Compound  Symmetry  Method  Bulk modulus B0 [GPa]
Ag5S2F  Cm, #8  r²SCAN  66
Nb6VGa  Pm-3  r²SCAN  172
Pd2YLaAs2  P-3m1, #164  r²SCAN  105
InCuPd6  P4/mmm, #123  r²SCAN  169
AgPd3Y4  Pmm2, #25  r²SCAN  83
Al3Mn4Zr2C3  C2/c, #15  r²SCAN  136
Ba2PtGe  R3m  r2SCAN+rVV10  19
BaCo4B4  P42/n  r²SCAN  180
Ba5AgIn4  P4/mmm  r²SCAN  25
Sn3In3Au3Pd  P3m1, #156  r²SCAN  81
RuLaGe2Si  I4mm, #107  r²SCAN  108
GaIrY  Pnma, #62  r²SCAN  133
Zn5AgPt4  P4/mmm, #123  r²SCAN  165
GaPtV  P21/m, #11  r²SCAN  161
CaMgB14  Imma  r²SCAN  189
Ba2Ta3WO12  R-3m  r2SCAN+U  102
ordered NiGe0.25Si0.75  Pm, #6  r²SCAN  172
SbTe  Imm2  r2SCAN+rVV10  28
ZnPd7Sb2  I4/mmm, #139  r²SCAN  144
CdCs3Cl5  I4/mcm, #140  r2SCAN+rVV10  16
Al8ScLa3  P3m1, #156  r²SCAN  73
C12H8Cl3NO2S  P-1  r2SCAN+rVV10  11
alpha-mercurous molybdate  -  r2SCAN+rVV10  68
Ta3CaSr4O12  Im-3m, #229  r²SCAN  162